Simulation summary

Compound; Space group; System; Theory; Remark; Result
a-InGaZnO4 obtained at a quenching rate of 270 K ps⁻¹; -; "O atom (bonded to 2 In and 1 Zn; to 2 In and 2 Zn without the defect; 2.99 Å from the defect) at an O vacancy holding one H (charge +1; as H on metal; the missing O was bonded to 1 In, 1 Ga and 2 Zn; nearest metals Zn at 1.6 Å, In at 2.2 Å, Zn at 2.6 Å, Ga at 3.1 Å and In at 3.4 Å)"; HSE06 on r2SCAN geometries; "such values missed their lab check; a learned potential made the glass; includes a lasting rearrangement of the glass"; quadrupole coupling C_Q of ¹⁷O 4.54 MHz
Si dangling bond (backed by two O and one Ge) near the interface of SiO2 on Ge(001); -; 1.1 Å into the amorphous SiO2 from interface 2, total charge +1, reaction: Si-H + H on an anion → bare Si + H2; HSE06 + transition-state theory with a kT/h prefactor; "one path at one site in one model; the bonds that change differ from those named; the reactants have a lower arrangement; this method missed its lab check"; "log10 of the zero-point-corrected forward rate per second (at 125 °C) 6.8; log10 of the zero-point-corrected forward rate per second (at 400 °C) 9.5"
cubic C (carbon); Fd-3m, cubic; Ce on a lattice site (Ce_{C}), neutral, 1e20 defects/cm³; PBEsol (partly with r2SCAN force constants) + T-matrix and Boltzmann transport; "the same calculation in r2SCAN missed its lab check; from a small supercell, whose images affect the defect strongly"; "mean phonon-defect scattering rate from the force-constant change alone (4 THz) 4.8 ns⁻¹; mean phonon-defect scattering rate from the force-constant change alone (6 THz) 49 ns⁻¹; mean phonon-defect scattering rate from the force-constant change alone (8 THz) 560 ns⁻¹; mean phonon-defect scattering rate from the force-constant change alone (12 THz) 160 ns⁻¹; mean phonon-defect scattering rate from the force-constant change alone (16 THz) 160 ns⁻¹; mean phonon-defect scattering rate from the force-constant change alone (24 THz) 130 ns⁻¹"
gas-phase ion-pair formation e⁻ + TiEtCl3 → TiEtCl2⁺ + Cl⁻ + e⁻; -; -; CCSD(T)//ωB97X-D3(BJ); "not checked against measurements; some of this molecule's thresholds have a large triples correction"; thermochemical threshold energy at 0 K 8.35 eV
CuAl2; I4/mcm; free-standing 0.57 nm thick (110) film, 5 atomic layers, both faces Al-terminated and cut 1.35 Å above the next Al layer, with 4.9 H atoms/nm² adsorbed in an ordered layer on the top face, 300 K, current along [001]; PBEsol on rescaled r2SCAN geometries; not checked against measurements; "ballistic conductance per width (Fermi level shifted by -0.2 eV) 3.46 G₀/nm; ballistic conductance per width (Fermi level shifted by -0.1 eV) 4.68 G₀/nm; ballistic conductance per width (Fermi level shifted by +0.1 eV) 5.10 G₀/nm; ballistic conductance per width (Fermi level shifted by +0.2 eV) 4.46 G₀/nm"
atomic I adlayer on Al/Rh-terminated RhAl(110); -; 1.01 nm² cell; rev-vdW-DF2; "not checked against measurements; at best metastable in rev-vdW-DF2"; mean formation energy per adsorbate (8.9 per nm², against I2(g)) -1.08 eV
the reaction cyclo[C(CHCH3)CCHCHCH]* → cyclo[C(CCH3)CCHCHCH]* + H* on Si-terminated NiSi2(111); -; -; RPBE//rev-vdW-DF2; not checked against measurements; reaction energy (each species adsorbed separately) 0.37 eV
Sr substituting for Ba at the 180° domain wall on (100) in tetragonal BaTiO3; -; with a and b clamped to SrTiO3, charge 0, defect at (0, 0, 0) of the non-polar parent's cell, one defect per 65 Å² of wall, wall moving held flat; r2SCAN+rVV10; not checked against measurements; "barrier for the wall to step through the defect (easier direction) 0.281 eV; barrier for the wall to step through the defect (harder direction) 0.314 eV; highest overall climb for the wall to pass the defect (easier direction) 0.315 eV; highest overall climb for the wall to pass the defect (harder direction) 0.315 eV; barrier for the same area of wall without the defect 0.296 eV"
amorphous multicomponent oxide with In, Ga and Zn cations in a mole ratio of 2:1:1; -; "O atom (of a hydroxyl; neighbours In at 2.14 Å (which has 5 O), In at 2.35 Å (6 O), In at 2.41 Å (6 O); H at 0.976 Å; 0.98 Å from the defect) at interstitial H (charge -1; as a hydroxyl; nearest metals In at 2.4 Å, In at 2.6 Å, Zn at 2.6 Å, In at 2.6 Å and In at 3.3 Å)"; r2SCAN; "such values missed their lab check; a learned potential made the glass; it may ionize in a larger cell; metals trap two of the electrons, and in HSE06 such forms are almost never as stable as charge +1"; "quadrupole coupling C_Q of ¹⁷O -5.17 MHz; field-gradient asymmetry η 0.66"
bare Ir(111); -; "surface Ir atom (bonded to 9 Ir, and to I of the adsorbate; level with the adsorbate-free surface's top heavy atom; one of 3 alike) beside intact adsorbed HfI4, coverage 0.98 per nm²"; r2SCAN on r2SCAN+rVV10 geometries; "partly dissociated, with a bond stretched by over 18%; at best metastable, as a reacted form is lower"; "Bader charge of Ir (ground state) -0.05 e; Bader charge of Ir (with the core hole, counting its charge) -0.20 e; range of the initial-state Ir 4f7/2 shifts over the like atoms (highest less lowest) 0.07 eV"
amorphous multicomponent oxide with In, Ga and Zn cations in a mole ratio of 5:1:6; -; O atom (neighbours In at 2.15 Å (which has 6 O), In at 2.17 Å (5 O), In at 2.22 Å (6 O), Zn at 2.34 Å (5 O)), defect-free, quenched sample 1, 1 eV broadening, energy scale calibrated to ZnO's measured peak; r2SCAN with a full core hole; "not checked against measurements; a learned potential made the glass"; "peak cross-section of the O K-edge absorption (1st of 3 peaks) 1.06 Mb; peak cross-section of the O K-edge absorption (2nd of 3 peaks) 0.64 Mb; peak cross-section of the O K-edge absorption (3rd of 3 peaks) 0.63 Mb"
LaRu4B4; P42/n; r2SCAN structure; r2SCAN + SOC + Boltzmann transport with a constant mean free path; the same calculation in r2SCAN missed its lab check; "ordinary weak-field Hall coefficient at 295 K (negative if electron-like) (field along a) 6.17 ×10⁻¹⁰ m³/C; ordinary weak-field Hall coefficient at 295 K (negative if electron-like) (field along c) 1.75 ×10⁻¹⁰ m³/C; ordinary weak-field Hall coefficient at 295 K (negative if electron-like) (averaged over directions) 4.70 ×10⁻¹⁰ m³/C"
HCl attack on an In(OH)2(H2O)-NH2 cluster representing InN with In–N bond rupture in aqueous medium; -; 3 further explicit waters, etchant at 1 mol/L, its parts already together, a path on which the metal first binds the new group; r2SCAN-D4/SMD//B3LYP-D4; "this method missed its lab check; the metal has fewer neighbors than in many solids, so may react far more easily than its film; the metal may hold too few waters; ωB97M-V's barriers on metals are below measured ones"; "Gibbs energy barrier at 25 °C (largest rise from the reactants or any minimum reached first) 47.4 kJ/mol; log10 of the Eyring rate per bond in s⁻¹ (25 °C, 1 mol/L of preassociated etchant) 4.5"
isolated system of one neutral strontium atom and one neutral xenon atom; -; lowest electronic state found, relative to the separate atoms; scalar-relativistic PBE0; not checked against measurements; "interaction energy (2.4 Å apart) 3.295 eV; interaction energy (2.6 Å apart) 1.853 eV; interaction energy (2.8 Å apart) 1.083 eV; interaction energy (3 Å apart) 0.663 eV; interaction energy (3.25 Å apart) 0.378 eV; interaction energy (3.5 Å apart) 0.221 eV"
Ru(acac)2(CO)2 adsorbed on Ru/Si-terminated CsCl-type RuSi(110); -; acac: acetylacetonate; optB88-vdW//rev-vdW-DF2; the same calculation in rev-vdW-DF2 missed its lab check; "adsorption energy (negative if bound) -1.07 eV; formation energy (against Ru(s), CH4(g), H2O(g) and H2(g)) 12.71 eV"
cubic Ge (germanium); Fd-3m, cubic; N interstitial at the 30° Shockley partial dislocation, Burgers vector 1/6⟨112⟩, line along ⟨110⟩, glide plane (111), core structure: glide set, with its core atoms paired along the line, one defect per 16.1 Å of line; r2SCAN; -; "distance from N to its nearest atom (in the bulk, charge -1) 1.78 Å; Löwdin charge of N (in the bulk, charge -1) -0.87 e"
hexagonal MoP (molybdenum phosphide); P-6m2, hexagonal; substrate-free layer, 0.8 nm thick, parallel to the (0001) plane, 5 atomic layers, both faces Mo-terminated, with 5.5 F atoms/nm² adsorbed in an ordered layer on the top face, 300 K, current along [11-20]; PBEsol + non-self-consistent spin-orbit coupling on rescaled r2SCAN geometries; "not checked against measurements; for the clean film: functionals differ widely on its moments"; ratio to the clean film's ballistic conductance (along the same crystal direction) 0.673
the reaction Ir(PF3)3* → Ir(PF3)2* + PF3* on Al/Ir-terminated IrAl(110); -; -; optB88-vdW//rev-vdW-DF2; this method puts whole depositions too far uphill; reaction energy (each species adsorbed separately) -0.94 eV
amorphous multicomponent oxide with In, Ga and Zn cations in a mole ratio of 3:1:2; -; "O atom (bonded to 1 In, 2 Ga and 1 Zn; 3.14 Å from the defect) at an O vacancy (charge +2; the missing O was bonded to 2 In and 1 Ga; nearest metals Ga at 2.4 Å, In at 2.6 Å, Ga at 3.2 Å, In at 3.3 Å and Zn at 3.4 Å)"; r2SCAN; "not checked against measurements; a learned potential made the glass; without the cell's charged background, about 0.2 eV higher per unit of positive charge; with the core hole its sign may differ"; "initial-state O 1s binding-energy shift (relative to its element's mean in the defect-free film) 0.04 eV; initial-state O 1s binding-energy shift (relative to the same atom without the defect) 0.31 eV"
Al2O3 on 4H-SiC(0001); -; model's 13 Si atoms bonded to three C and one O in the 4H-SiC in a stack; PBEsol on HSE06 geometries; "atoms' shifts narrowly missed their lab check; one small model of the interface; the frozen core made Si's shifts 12% too large in test molecules"; "mean initial-state Si 2p binding-energy shift (relative to the mean line inside the 4H-SiC) 0.02 eV; lowest initial-state Si 2p binding-energy shift (relative to the mean line inside the 4H-SiC) -0.40 eV; highest initial-state Si 2p binding-energy shift (relative to the mean line inside the 4H-SiC) 0.32 eV"
amorphous HfO2 sandwiched between two W(110) electrodes; -; model's 48 W atoms bonded to 14 W in the electrode in a stack; PBEsol on r2SCAN geometries; "atoms' shifts narrowly missed their lab check; one small model of the interface; the stack has a lower, rebuilt form"; "mean initial-state W 4f binding-energy shift (relative to the mean line inside the electrode) 0.00 eV; lowest initial-state W 4f binding-energy shift (relative to the mean line inside the electrode) -0.07 eV; highest initial-state W 4f binding-energy shift (relative to the mean line inside the electrode) 0.10 eV"
GaN(0001), with three Cl for every four top Ga atoms; -; etch step *GaCl2 + *N + HF(g) + H2O(g) → *GaCl2-F + *N-H + H2O(g) (HF splitting its H-F bond over GaCl2 and N, with H2O as the proton's relay), 1.05 nm² cell; r2SCAN+rVV10; "other bonds change too; the polar slab has an unscreened field"; zero-point correction to the co-adsorption energy of both molecules before reaction 0.17 eV
the gas-phase ion-pair formation e⁻ + FSO3H → OSFO2⁻ + H⁺ + e⁻; -; parent molecule: fluorosulfonic acid; B2GP-PLYP-D3(BJ)//ωB97X-D3(BJ); not checked against measurements; thermochemical threshold energy at 0 K 12.96 eV
N on S's site beside a vacancy of S in the same plane in free-standing monolayer 2H-MoS2; -; -; r2SCAN+rVV10 + SOC; such values missed their lab check; "transition level above valence band (+1/0) -0.13 eV; transition level below conduction band (+1/0) 1.86 eV; transition level relative to the vacuum level (+1/0) -6.25 eV; transition level above valence band (0/-1) 0.79 eV; transition level below conduction band (0/-1) 0.94 eV; transition level relative to the vacuum level (0/-1) -5.33 eV"